DFT results

compound	symmetry	system	theory	remark	surface energy [J/m²]
Ba3Sc2IrO9	#164	(10-12) facet	r²SCAN	-	1.28
Sn3Te2Se	#62	(100) facet	r2SCAN+rVV10	-	0.25
Rb2GaAlSn4	I-42d	(001) surface	r²SCAN	may be polar	0.50
calcium orthogermanate	#61	(100) facet	r²SCAN	-	1.04